Simulation summary

stannite Cu2HgSnSe4 in I-42m, #121; r2SCAN; fraction of incident sunlight absorbed by an opaque specimen: 68 %; daylight transmittance of a 10 nm film: 53 %; spectral extent of optical hyperbolicity: 0.00 eV; avg. Im ε_inter for λ from 800 to 2500 nm: 7.3
Ba2ZnGe3 in P6_3/mmc, #194; r2SCAN; fraction of incident sunlight absorbed by an opaque specimen: 54 %; daylight transmittance of a 10 nm film: 31 %; spectral extent of optical hyperbolicity: 0.00 eV; avg. Im ε_inter for λ from 800 to 2500 nm: 13
NaCuTiSeS2 in Cmcm, #63; r2SCAN; fraction of incident sunlight absorbed by an opaque specimen: 65 %; daylight transmittance of a 10 nm film: 50 %; spectral extent of optical hyperbolicity: 0.00 eV; avg. Im ε_inter for λ from 800 to 2500 nm: 7.7
rock-salt LaBi; r2SCAN+rVV10; fraction of incident sunlight absorbed by an opaque specimen: 60 %; daylight transmittance of a 10 nm film: 36 %; avg. Im ε_inter for λ from 800 to 2500 nm: 11
Ag2Te2O7 in Imma, #74; r2SCAN; fraction of incident sunlight absorbed by an opaque specimen: 84 %; daylight transmittance of a 10 nm film: 82 %; spectral extent of optical hyperbolicity: 0.00 eV; avg. Im ε_inter for λ from 800 to 2500 nm: 3.5
Ta2S8I in I422, #97; r2SCAN+rVV10; fraction of incident sunlight absorbed by an opaque specimen: 68 %; daylight transmittance of a 10 nm film: 53 %; spectral extent of optical hyperbolicity: 0.83 eV; avg. Im ε_inter for λ from 800 to 2500 nm: 1.8
AgCu3Se2 in C2/m; r2SCAN; fraction of incident sunlight absorbed by an opaque specimen: 60 %; daylight transmittance of a 10 nm film: 33 %; spectral extent of optical hyperbolicity: 0.00 eV; avg. Im ε_inter for λ from 800 to 2500 nm: 6.8
CsUSe2 in R-3m, #166; r2SCAN+rVV10; fraction of incident sunlight absorbed by an opaque specimen: 82 %; daylight transmittance of a 10 nm film: 90 %; spectral extent of optical hyperbolicity: 0.00 eV; avg. Im ε_inter for λ from 800 to 2500 nm: 4.0
MoSi2 in Pnma, #62; r2SCAN; fraction of incident sunlight absorbed by an opaque specimen: 57 %; daylight transmittance of a 10 nm film: 28 %; spectral extent of optical hyperbolicity: 0.00 eV; avg. Im ε_inter for λ from 800 to 2500 nm: 5.8
LaY2As3 in Immm, #71; r2SCAN+rVV10; fraction of incident sunlight absorbed by an opaque specimen: 63 %; daylight transmittance of a 10 nm film: 43 %; spectral extent of optical hyperbolicity: 0.00 eV; avg. Im ε_inter for λ from 800 to 2500 nm: 7.9
DyAuGe in P6_3mc, #186; r2SCAN; fraction of incident sunlight absorbed by an opaque specimen: 47 %; daylight transmittance of a 10 nm film: 11 %; spectral extent of optical hyperbolicity: 0.00 eV; avg. Im ε_inter for λ from 800 to 2500 nm: 13
La4GeSb2Te in P2/m; r2SCAN+rVV10; fraction of incident sunlight absorbed by an opaque specimen: 63 %; daylight transmittance of a 10 nm film: 42 %; spectral extent of optical hyperbolicity: 0.00 eV; avg. Im ε_inter for λ from 800 to 2500 nm: 13